DFT results

Formula; System; Functional; Remark; E − EV of amorphous Si₃N₄ for the vertical -1 → 0 transition [eV]; E_relax after vertical transition (-1 → 0) [eV]; Mass-weighted atomic displacement on charge capture or emission, ΔQ (0/-1) [amu^½ Å]
interstitial silicon near the interface of SiO₂ on Si₃N₄; depth 2.4 Å in a-Si₃N₄ from interface 1, q = +2: 2 N, 1 O and 1 Si neighbours, q = -2: 2 N and 1 Si neighbours; HSE06; "one site in one model; a metastable level; includes a wider rearrangement of the stack; the defect moves or rebonds away from this site; its depth differs with its charge; this method missed its lab check; includes rebonding"; 0.93; 2.39; 18.5